Nb1 Ta1 W2 (space group F-43m), substitutional Ti on the Nb site (Ti<sub>Nb</sub>), substituted fraction x = 1/8 | r²SCAN | density of states within about 0.4 eV of the Fermi level 0.730 states/eV per atom
Al6 Co5 Fe1 (space group Cmmm), neutral Fe antisite on the Al site (Fe<sub>Al</sub>) (next to 6 Co and 2 Fe), 36 atoms per supercell | r²SCAN | density of states within about 0.4 eV of the Fermi level 0.324 states/eV per atom | spin polarisation near the Fermi level 9.57 % | net spin moment of the cell 4.945 μB | largest spin moment on one atom 3.063 μB
In1 Nb3 (space group P4/mmm) | r²SCAN+D3(BJ) | density of states within about 0.4 eV of the Fermi level 0.605 states/eV per atom
Ge2 Mg1 Pd1 Sr1 (space group I-4m2), substitutional In on the Pd site (In<sub>Pd</sub>), substituted fraction x = 1/5 | HSE06 | density of states within about 0.4 eV of the Fermi level 0.223 states/eV per atom